We ran r2SCAN on Ru2AlGe in Fm-3m, cubic and found that its imaginary part of the dielectric constant due to interband transitions at 3 eV is 16 and its imaginary part of the dielectric constant due to interband transitions at 5 eV is 5.5.